Computed values

When the reaction H* → H(g) (desorption of a radical) at a surface Ga atom on otherwise bare GaAs(110) (adjacent to a bare arsenic site, in-plane cell area 1.35 nm²) is calculated with HSE06-D3(BJ)//r2SCAN+rVV10 (remark: not checked against measurements), the desorption energy is 1.51 eV.